Computed values

Formula & System & Functional & Remark & Result \\
\hline
the gas-phase protolysis TiH2I2 + H2 → TiH3I + HI & - & CCSD(T)//ωB97X-D3(BJ) & the same calculation in ωB97M-V missed its lab check on transition metals' reaction enthalpies & Δ$_{r}$H(298 K) 197.4 kJ/mol \\
gas-phase abstraction Cu(hfac)(vtms) + OH → Cu(Si(CH2)(CH3)2(CHCH2))(hfac) + H2O & hfac: hexafluoroacetylacetonate, vtms: vinyltrimethylsilane, SiC5H12 & PBE0-D3(BJ)//ωB97X-D3(BJ) & the same calculation in ωB97M-V missed its lab check on transition metals' reaction enthalpies & Δ$_{r}$H(298 K) -65.4 kJ/mol \\
vapor-phase ligand metathesis of CrO$_{2}$Cl$_{2}$ with AlI$_{3}$ giving CrO$_{2}$ClI and AlClI$_{2}$ & - & ωB97M-V//ωB97X-D3(BJ) & not checked against measurements & Δ$_{r}$H(298 K) -21.5 kJ/mol; Gibbs free energy of reaction at 100 °C and 1 bar -28.6 kJ/mol; Gibbs free energy of reaction at 200 °C and 1 bar -30.6 kJ/mol; Gibbs free energy of reaction at 300 °C and 1 bar -32.7 kJ/mol; Gibbs free energy of reaction at 400 °C and 1 bar -34.9 kJ/mol \\
reaction of Ta(OH)$_{3}$F$_{2}$ with H$_{2}$O to form Ta(OH)$_{4}$F and HF in the gas phase & - & PW6B95-D3(BJ)//ωB97X-D3(BJ) & the same calculation in ωB97M-V missed its lab check on transition metals' reaction enthalpies & Δ$_{r}$H(298 K) 37.8 kJ/mol \\
silylation channel of the gas-phase ReCl$_{5}$ + SiH$_{4}$ reaction leading to Re(SiH$_{3}$)Cl$_{4}$ + HCl & - & PW6B95-D3(BJ)//ωB97X-D3(BJ) & not checked against measurements; strong spin-orbit coupling is left out & Δ$_{r}$H(298 K) 26.8 kJ/mol \\
the gas-phase reaction Ru(dmbd)(CO)2 + C6H5OH → RuH(OC6H5)(dmbd)(CO)2 & second reactant: a molecular model of a phenolic hydroxyl; surface modeled: an oxidised carbon mask, or a resist; dmbd: 2,3-dimethylbutadiene & ωB97M-V//ωB97X-D3(BJ) & not checked against measurements & Δ$_{r}$H(298 K) -35.5 kJ/mol; Gibbs free energy of reaction at 100 °C and 1 bar 37.7 kJ/mol; Gibbs free energy of reaction at 200 °C and 1 bar 57.7 kJ/mol; Gibbs free energy of reaction at 300 °C and 1 bar 77.6 kJ/mol; Gibbs free energy of reaction at 400 °C and 1 bar 97.3 kJ/mol \\
the gas-phase silylation HfI4 + Si2Cl6 → Hf(SiCl3)I3 + SiCl3I & - & CCSD(T)//ωB97X-D3(BJ) & not checked against measurements; an atom bridges the metal and another atom in the product & Δ$_{r}$H(298 K) 108.4 kJ/mol \\
the gas-phase ligand exchange Rh(C2H4)2(acac) + Si2H6 → RhH(C2H4)2 + CH3C(O)CHC(CH3)OSiH2SiH3 & acac: acetylacetonate & PBE0-D3(BJ)//ωB97X-D3(BJ) & not checked against measurements & Δ$_{r}$H(298 K) 97.0 kJ/mol \\
gas-phase abstraction Mo(PhEt)2 + CH3 → Mo(cyclo[C(CH2CH2)CHCHCHCHCH])(PhEt) + CH4 & PhEt: ethylbenzene & PBE0-D3(BJ)//ωB97X-D3(BJ) & the same calculation in ωB97M-V missed its lab check on transition metals' reaction enthalpies & Δ$_{r}$H(298 K) -17.0 kJ/mol \\
the gas-phase protolysis TiF2I2 + HF → TiF3I + HI & - & ωB97M-V//ωB97X-D3(BJ) & this method missed its lab check on transition metals' reaction enthalpies & Δ$_{r}$H(298 K) -46.0 kJ/mol; Gibbs free energy of reaction at 100 °C and 1 bar -47.3 kJ/mol; Gibbs free energy of reaction at 200 °C and 1 bar -47.9 kJ/mol; Gibbs free energy of reaction at 300 °C and 1 bar -48.6 kJ/mol; Gibbs free energy of reaction at 400 °C and 1 bar -49.3 kJ/mol \\
gas-phase silylation Sc(Me-amd)Cp2 + SiH4 → Sc(Me-amd)(SiH3)Cp + CpH & Me-amd: N,N'-dimethylacetamidinate & PW6B95-D3(BJ)//ωB97X-D3(BJ) & not checked against measurements & Δ$_{r}$H(298 K) 189.0 kJ/mol \\
vapor-phase ligand metathesis of SiH$_{3}$F with BH$_{3}$ giving SiH$_{4}$ and BH$_{2}$F & - & PBE0-D3(BJ)//ωB97X-D3(BJ) & not checked against measurements & Δ$_{r}$H(298 K) -31.6 kJ/mol \\